DFT results

Calculations on karrooite (MgTi₂O₅) (Cmcm) (at a pressure of 3 GPa) with r²SCAN yield a calculated smallest direct gap of 3.367 eV. In the lab, MgTi2O5 (Cmcm) at ambient pressure shows a band gap of 3.6 eV (298 K).
With SCAN, we obtain for NaLiSi2 (Imm2) (remark: doubtful: the gap is so narrow that the bands may be crossed or inverted) a calculated band gap of 0.10 eV.
With r²SCAN, we obtain for YFe₂ (P6₃/mmc) (FM ordering) a density of states within about 0.4 eV of the Fermi level of 0.881 states/eV per atom, a spin polarisation near the Fermi level of -58.10 % and a largest spin moment on one atom of 2.548 μB. Experiment gives YFe2 (cubic, Fd-3m) an ordered moment of 1.77 μB (for Fe, from net magnetization and neutron Y moment).
With PET-OMat-S (machine-learned potential), we obtain for Cs₂TiPCl (P6̄m2) an energy of formation of -0.83 eV/atom.
With EAM (force field), we obtain for FePt₂Ni (Pmmm) a shear modulus (Hill average) of 55.09 GPa, a Young's modulus (Hill average) of 152.1 GPa, a Poisson's ratio (Hill average) of 0.380, a longitudinal speed of sound in a polycrystal of 4.162 km/s, a transverse speed of sound in a polycrystal of 1.829 km/s and an elastic Debye temperature of 263.3 K.
Calculations on TaMnB4 (R3m) (-1% biaxial strain in the (0001) plane) with GGA-PBEsol yield a lattice constant a of 2.965 Å, a lattice constant c of 20.18 Å, a density of 9.047 g/cm³, a mean distance to the nearest neighbour of 1.896 Å, a shortest distance from B to its first shell of neighbours of 1.712 Å and a longest distance from B to its first shell of neighbours of 2.034 Å.
Calculations on FeCo₄Ni (P3m1) (-0.5% isotropic strain within the (0001) plane) with EAM (force field) yield a volume of 11.1 Å³/atom.
Calculations on PbRhAs2 (R3m) (at 4 GPa) with GGA-PBEsol yield a density of states within about 0.2 eV of the Fermi level of 0.562 states/eV per atom.
Calculations on Cu2GeSiO6 (R3) with GGA-PBEsol yield an energy of formation of -1.51 eV/atom.
With PBE+D3(BJ), we obtain for SbVAs₂Cl₂ (P6̄m2) a density of 4.784 g/cm³, a mean distance to the nearest neighbour of 2.673 Å, a lattice constant a of 3.582 Å, a lattice constant c of 12.29 Å and a mean distance from the Cl site to its 3 nearest neighbours of 2.904 Å.
With SevenNet-l3i5 (machine-learned potential), we obtain for B2 VMn a longitudinal speed of sound in a polycrystal of 6.364 km/s, a transverse speed of sound in a polycrystal of 2.572 km/s and an elastic Debye temperature of 379.9 K.
Calculations on LaNdB₈C₄ (I4/mmm) with DFT-LDA (remark: not the ground state) yield a density of states within about 0.4 eV of the Fermi level of 0.712 states/eV per atom, a spin polarisation near the Fermi level of 61.86 % and a largest spin moment on one atom of 3.099 μB.